Calculated properties

Compound & Space group & Theory & Remark & Result \\
\hline
K$_{2}$Na$_{2}$Nd$_{4}$Nb$_{2}$O$_{13}$ & C2/c & r2SCAN shifted to the HSE06 gap & - & principal refractive index at 589 nm (axis inclined 46° to c) 1.92; refractive index at 589 nm for light polarized at 20° to a 1.93; index of refraction along b at a wavelength of 589 nm 1.93 \\
LuMn$_{2}$ & Cmcm & r2SCAN & metallic, and in good metals electrons carry most of the heat & K/μ 1.13; v$_{l}$ 3.87 km/s; S-wave velocity V$_{S}$ 2.47 km/s; Debye velocity 2.71 km/s; Debye temperature T$_{D}$ 306 K; glass limit of κ$_{lat}$ 0.71 W/(m K) \\
ScZn2 & P-62m & r2SCAN & - & NN Zn–Zn separation 2.57 Å; shortest Sc–Zn distance 2.78 Å \\
Cs$_{8}$Au$_{5}$H & I$\bar{4}$ & r2SCAN & - & calculated band gap 0.00 eV \\